Simulation summary

| crystal | space group | case | functional | remark | result |
|---|---|---|---|---|---|
| AlTlPAs | R3m | - | DFT-r2SCAN | - | calculated lowest direct bandgap 0.491 eV |
| Na<sub>2</sub>BeSiSe<sub>4</sub> | I-4 | - | DFT (LDA) | - | m<sub>e</sub>* 0.23 m0 |
| Sr-Ca-Li compound SrCaLi | P4/nmm | - | HSEsol | without LO-TO splitting | ω<sub>max</sub>(Γ) 246 cm-1 |
| sodium lithium oxide Na<sub>5</sub>LiO<sub>6</sub> | R32 | - | DFT-PBEsol | - | orientationally averaged effective hole mass (harmonic average) 2.888 m0; highest Γ-point phonon frequency of the simulation cell 768.5 cm-1 |
| sodium yttrium oxide NaYO<sub>2</sub> | P6<sub>3</sub>/mmc | uniaxial strain ∥ [11-20]: -2% | DFT-HSE06 | - | calculated electronic band gap 5.61 eV |
| Cd-La-Sn compound CdLaSn | P6<sub>3</sub>/mmc | - | DFT-HSE06 | - | bulk modulus 58 GPa |
| titanium tin selenide TiSn<sub>2</sub>Se<sub>6</sub> | C2/m | uniaxial [010] strain of -3.6%, laterally clamped | r2SCAN+rVV10 | - | density of states N(E) averaged over approximately E<sub>F</sub> ± 0.2 eV 0.173 states/eV per atom |
| magnesium cadmium zinc sulfide Mg<sub>2</sub>CdZn<sub>3</sub>S<sub>6</sub> | P3m1 | - | DFT-PBEsol | - | formation energy from the elements -0.85 eV/atom |
| Pt-Au-Zn compound Pt<sub>2</sub>AuZn<sub>3</sub> | P4/mmm | - | PET-OMAD-S (machine-learned potential) | - | single-crystal elastic constant C44 61.08 GPa; VRH Poisson's ratio 0.358; polycrystalline longitudinal sound velocity 3.937 km s⁻¹; S-wave velocity of the polycrystalline material 1.851 km s⁻¹; θ<sub>D</sub> from the mean sound velocity 255.0 K |
| hafnium niobium nitride HfNb<sub>2</sub>N | P4/nmm | - | DFT-HSE06 | - | volume per atom 15.0 Å3/atom |
| Ti-V-Sn compound TiV<sub>5</sub>Sn<sub>2</sub> | P-4m2 | - | DFT-r2SCAN | - | unit cell dimension a 5.020 Å; unit cell dimension c 4.907 Å; density 7.251 g/cm³; ⟨d<sub>NN</sub>⟩ 2.510 Å |
| In-Al-Bi compound InAl<sub>2</sub>Bi<sub>3</sub> | Imm2 | at the lattice parameters of InAl<sub>2</sub>Sb<sub>3</sub> | DFT-HSE06 | - | calculated lowest direct bandgap 0.271 eV |
| ordered LiTa<sub>0.5</sub>Nb<sub>0.5</sub>O<sub>3</sub> | Amm2 | -0.5% (001) biaxial strain | revTPSS | - | volume per atom 14.3 Å3/atom |
| Ru<sub>2</sub>BaGeAs | I4mm | - | HISS | - | density of states N(E) averaged over approximately E<sub>F</sub> ± 0.2 eV 0.297 states/eV per atom |
| FeNiCu2 | P4mm | - | DFT-HSE06 | - | calculated electronic band gap 0.00 eV |
| CPb<sub>3</sub> | P3m1 | - | DFT-r2SCAN | - | formation energy from the elements 0.74 eV/atom |
| silver bismuth telluride Ag<sub>3</sub>BiTe<sub>4</sub> | I-42m | - | DFT-r2SCAN | - | formation energy from the elements -0.04 eV/atom |
| lanthanum silver cadmium arsenide LaAgCdAs<sub>2</sub> | P3m1 | at the lattice parameters of LaAgCdP<sub>2</sub> | optB88-vdW | - | calculated lowest direct bandgap 0.484 eV |
| copper bismuth telluride Cu<sub>3</sub>BiTe<sub>4</sub> | C2/m | - | DFT-PBEsol | - | minimum optical phonon frequency ω<sub>min</sub> at the Γ point (imaginary modes negative) 19.97 cm-1 |
| ordered Rb<sub>0.5</sub>K<sub>0.5</sub>F | R-3m | - | DFT-r2SCAN | - | volume per atom 20.5 Å3/atom |
| barium gadolinium oxide BaGd<sub>2</sub>O<sub>3</sub> | C2/m | - | DFT-r2SCAN | - | density of states N(E) averaged over approximately E<sub>F</sub> ± 0.4 eV 0.403 states/eV per atom; G<sub>VRH</sub> 69.37 GPa; VRH Young's modulus 170.9 GPa; max. atomic spin moment m<sub>s</sub> 6.967 Bohr magnetons; VRH Poisson's ratio 0.232; polycrystalline longitudinal sound velocity 4.851 km s⁻¹ |
| ordered SnS<sub>0.25</sub>Se<sub>0.25</sub>Te<sub>0.5</sub> | Pmm2 | - | DFT-PBEsol | - | minimum optical phonon frequency ω<sub>min</sub> at the Γ point (imaginary modes negative) -89.72 cm-1 |
| calcium palladium silicide Ca<sub>2</sub>Pd<sub>3</sub>Si | R-3m | - | HISS | - | density of states N(E) averaged over approximately E<sub>F</sub> ± 0.2 eV 0.165 states/eV per atom; G<sub>VRH</sub> 36.37 GPa; VRH Young's modulus 97.03 GPa; single-crystal elastic constant C11 159.2 GPa; single-crystal elastic constant C12 61.13 GPa; single-crystal elastic constant C13 62.37 GPa |
| Rb<sub>2</sub>GeAs<sub>2</sub> | Ibam | - | PET-MAD-S 1.6 (machine-learned potential) | - | formation energy from the elements -0.53 eV/atom |